formula & space group & functional & wavenumber of the most intense infrared band [cm⁻¹] & infrared intensity I_IR of the strongest IR-active phonon [km/mol] & IR intensity summed over all modes [km/mol] & ω_LO,max [cm⁻¹] \\
\hline
AgMgPt₂O₆ (silver magnesium platinum oxide) & #65 & r²SCAN and HSE06 & 565 & 1868 & 4751 & 703 \\